Computed values

substitutional N at the O site near the interface between SiO₂ and the polar faces of 4H-SiC, a-SiO₂, 0.9 Å from interface 1 with the Si-terminated (0001) face of 4H-SiC, 2-Si-bonded site by HSE06 hybrid DFT (remark: one site in one model; its rebonding leaves an atom further out short of a bond) → total spin magnetisation in charge state +1 0.00 μB, shortest bond length of the N atom, to C, charge state +1 1.552 angstrom, net atomic charge on the N atom from IAO population analysis, charge state +1 -0.84 e
the reaction Rh(EtCp)(cod)* → Rh(EtCp)* + cod* on Rh(111) precovered with 1.3 (EtCp) per nm², 1.57 nm² cell, cod: 1,5-cyclooctadiene by rev-vdW-DF2 (remark: this method missed its lab check on clean surfaces' barriers; any barrier to entering the layer is left out; DFT didn't follow the whole path) → transition-state energy referenced to the vapour-phase reactant 0.24 eV
bare p(2×2) reconstruction of Si(100), dimers buckled, reaction MoO2Cl* → MoO2* + Cl* (further dissociation; following MoO2Cl2 → MoO2Cl* + Cl*; the grafted Mo is bonded to one Si of the surface), surface supercell of 1.18 nm² by r2SCAN+rVV10 (remark: its electronic state is in doubt; other bonds change too; the saddle covers only part of the step) → R(Cl-Si) in the transition-state geometry, new bond 2.59 angstrom, R(Mo-Si) in the transition-state geometry, new bond 4.57 angstrom, TS bond length of the Mo–Cl bond that is cleaved 2.64 angstrom, νi(TS), lower bound 126 cm-1
the aqueous half-reaction [Cr(NH3)(H2O)5]³⁺ + e⁻ ⇌ [Cr(NH3)(H2O)5]²⁺ by LC-ωPBE-D3(BJ)/SMD//B3LYP-D4 with no outer waters and a literature proton hydration energy (remark: the same calculation in ωB97M-V/SMD missed its lab check; the method's mean absolute error on like measurements is 0.44 V) → standard potential E° vs. SHE 0.30 V
MgCp2 adsorbed on fluorinated rutile SnO2(110), with 4.7 terminal F and 4.7 bridging F per nm², molecular adsorption, coverage 0.78 nm⁻² by r2SCAN+rVV10 (remark: not checked against measurements; partly dissociated, with a bond stretched by over 18%; the gap nearly closes, so it's sensitive to the cell and method; depends on the slab's thickness; at best metastable, as a reacted form is lower in r2SCAN+rVV10) → ΔE_ads (negative means binding) -2.07 eV
wurtzite AlN (P63mc), C on N's site next to Si on Al's site, charge +1, spin 1/2, about Cs symmetry, nucleus: Al with 4 N at 1.88 to 1.93 Å, 4.81 Å from the atom with the most spin by DD-PBE0 on HSE06 geometries → ²⁷Al quadrupolar coupling constant 4.47 MHz, atomic spin population (Voronoi partitioning) 0.005 electrons
amorphous In-Ga-O with In:Ga = 1:2, O atom (neighbours Ga at 1.84 Å (which has 4 O), In at 2.10 Å (5 O), In at 2.12 Å (6 O); 3.93 Å from the defect) at an O vacancy holding one H (charge 0; as H on metal; the missing O was bonded to 1 In and 2 Ga; nearest metals Ga at 1.7 Å, Ga at 1.9 Å, Ga at 3.0 Å, Ga at 3.2 Å and In at 3.3 Å) by r2SCAN meta-GGA (remark: a learned potential made the glass; it may ionize in a larger cell; this form is never the stable one in HSE06) → integrated s spin density within the atom's PAW sphere 0.006 electrons, atomic p spin population (PAW sphere) 0.039 electrons
H interstitial in amorphous In-Sn-O (In:Sn = 9:1), sample #2, 153 atoms by HSE06 + transition-state theory with r2SCAN prefactors (remark: a learned potential made the glass; the activation energy is too high, to judge by measurements on In-Ga-Zn oxides) → Arrhenius Ea of defect diffusivity D, charge +1, 100–400 °C 1.05 eV, Arrhenius pre-exponential of the diffusivity as log10(D0 in cm²/s), q = +1, T = 100–400 °C -1.6
O-vacancy defect near the interface between GeO₂ and Ge(001), 5.1 Å into the amorphous GeO2 from interface 2, total charge 0, reaction: Ge-Ge + a free H atom → Ge• + H-Ge, or a bridge of H by LC-ωPBE (remark: one path at one site in one model; not checked against measurements) → transition-state energy with respect to the separated neutral site and free H atom 0.05 eV, final-state total energy relative to the neutral site and atomic H in vacuum -2.32 eV
gas-phase abstraction Ti(CH3)2Cp2 + O → Ti(CH2)(CH3)Cp2 + OH by PBE0-D3(BJ)//ωB97X-D3(BJ) (remark: the same calculation in ωB97M-V missed its lab check on transition metals' reaction enthalpies) → 298 K reaction enthalpy -32.7 kJ mol⁻¹
MgZn3Se4 (P-43m), K on Mg's site, an ordered alloy by HSE06 hybrid DFT → d_min(K–Se), q = +1 2.94 angstrom, off-center displacement of K (charge state +1) 1.27 angstrom, d_min(K–Se), q = -1 2.86 angstrom, off-center displacement of K (charge state -1) 0.09 angstrom
orthorhombic Lu₂Ni₂Al (Immm, #71) by r2SCAN meta-GGA → cell parameter a 4.1081 angstrom, lattice parameter b 5.2739 angstrom, lattice constant c 8.0683 angstrom
cubic ordered Ga₀.₈₇₅Al₀.₁₂₅As (F4̄3m, #216), Au_Al, chemically ordered alloy by HSE06 hybrid DFT (remark: spin-orbit coupling matters here, and is left out; may be too deep; less sure for a partly filled d or f shell) → acceptor ionization energy (0/1-) 0.45 eV, (0/1-) level's depth below the conduction band minimum 1.03 eV, (1-/2-) level relative to the valence band maximum 0.88 eV, (1-/2-) level's depth below the conduction band minimum 0.60 eV
Mo(110), with half a layer of O in threefold hollows (2×1), N atom (in C8H21N2Si; bonded to H, C and Si) of reacted SiH2(NHtBu)2 (split into C8H21N2Si (on O) and H (on Mo)), coverage 0.55 per nm² by r2SCAN+rVV10 (remark: other products may be lower) → interatomic distance between bonded N and H atoms 1.01 angstrom, interatomic distance between bonded N and C atoms 1.48 angstrom, interatomic distance between bonded N and Si atoms 1.68 angstrom, height above the topmost non-hydrogen atom of the adsorbate-free surface 2.6 angstrom
initially clean GaAs(110) after adsorption of 22.2 F atoms per nm², cell area 1.35 nm² by RPBE//r2SCAN+rVV10 (remark: a rebuilt layer, which a real surface needn't reach; r2SCAN+rVV10 missed its lab check on level shifts) → surface-modification-induced change in vacuum level relative to the electrostatic potential at the slab center 2.35 eV
4H-silicon carbide, (Mg_Si–Cᵢ) defect complex, 4H polytype, charge -1, spin 1/2, on the quasi-cubic site of Si, about Cs symmetry, nucleus: C with 1 C at 1.27 Å, 2 Si at 1.79 to 1.95 Å and 1 Mg at 2.22 Å, part of the defect and with the most spin, mean of 2 alike by HSE06 hybrid DFT → smallest-magnitude principal value of the ¹³C hyperfine tensor 57.7 MHz, intermediate-magnitude principal value of the ¹³C hyperfine tensor 58.8 MHz, largest-magnitude principal value of the ¹³C hyperfine tensor 142 MHz, core polarisation term of the ¹³C isotropic HFCC -28.0 MHz
initially adsorbate-free monoclinic ZrO₂(001) (restructured, HCl uptake of 11.2 molecules nm⁻²), cell area 1.07 nm² by r2SCAN+rVV10 (remark: a rebuilt layer, which a real surface needn't reach) → surface-modification-induced change in vacuum level relative to the electrostatic potential at the slab center 1.18 eV
monoclinic HfO₂(010) film contacted on both sides by Mo(110), Mo atom (bonded to 1 O at 2.23 Å and 10 Mo at 2.65 to 3.26 Å; 3.1 Å from the defect's centre; in the electrode's outer plane) at H on O's site (1.8 Å into the monoclinic HfO2(010) from the electrode's outer plane) in a stack by LAK ΔSCF on r2SCAN geometries (remark: atoms' shifts narrowly missed their lab check; one small model of the interface; atoms move off their sites) → ΔEB(Mo 3d) relative to the same atom in the defect-free system -0.21 eV
C2/m β-Ga₂O₃ with 8.33% P-for-Ga substitution (3.2×10²¹ dopants per cm³), periodically repeated neutral dopants, site with 4 O neighbors and point symmetry m, r2SCAN lattice constants of the pristine host, no SOC by LAK on r2SCAN geometries (remark: not checked against measurements; another form is close in energy, and other methods may prefer it) → calculated mean P p-like gap-state energy above the VB edge 1.84 eV, calculated P p gap-state band bottom, measured from the valence-band maximum 1.55 eV, calculated top of the in-gap P p band, measured from the valence band maximum 2.05 eV, occupation of the in-gap P p state 100 %, percentage of the P p defect level within the gap projected onto P 32 %
tetragonal ordered In₀.₅Al₀.₅P (P4̄m2, #115), Sn_Al by HSE06 hybrid DFT (remark: a lower state may be missing; a further charge may be stable; this method missed its lab check) → highest stable charge state 1 e
hexagonal ruthenium (Ru) (P6₃/mmc, #194), Cu on one Ru site paired with F displaced from the center of a second, vacant Ru site, 2.19 Å pair in a 96-site cell, parent sites 2.71 Å apart, 3 host atoms common to both first shells, F–Ru coordination number 3 by RPBE on rescaled r2SCAN geometries (remark: the same calculation in r2SCAN missed its lab check on indium's pairs in Cu and Ag; may include binding to the vacancy beside F) → binding energy of the complex (positive if association is favoured) 0.365 eV
wurtzite gallium nitride (P6₃mc, #186), (Mn_Ga–S_N) defect complex, charge 0, spin 5/2, about Cs symmetry, nucleus: Ga with 4 N at 1.91 to 1.97 Å, 3.3 Å from the atom with the most spin by DD-PBE0 on HSE06 geometries (remark: the isotropic part lacks core polarization) → A_iso(⁶⁹Ga) 9.78 MHz, dipolar hyperfine coupling T(⁶⁹Ga) (A∥ = A_iso + 2T) 0.78 MHz
amorphous Ga-Zn-O with Ga:Zn = 2:1, O atom (bonded to 1 Ga and 2 Zn; to 1 Ga and 3 Zn without the defect; 3.80 Å from the defect) at interstitial H (charge +1; as a hydroxyl; nearest metals Ga at 2.2 Å, Ga at 2.4 Å, Ga at 2.6 Å, Ga at 3.1 Å and Zn at 3.3 Å) by r2SCAN meta-GGA (remark: such values missed their lab check; a learned potential made the glass) → oxygen-17 quadrupolar coupling C_Q 4.83 MHz, asymmetry parameter of the nuclear quadrupole interaction 0.33
anatase TiO2 (I41/amd), Al on Ti's site next to N on O's site, charge +1, C1 but nearly Cs symmetry, atom: the defect's N, with 1 O, 1 Al and 1 Ti as neighbours by r2SCAN meta-GGA → ωE (stiffest axis, all other atoms clamped) 872 cm-1, ν̃_E (intermediate-stiffness axis, all other atoms fixed) 698 cm-1, Einstein wavenumber along the softest principal axis (all other atoms fixed) 296 cm-1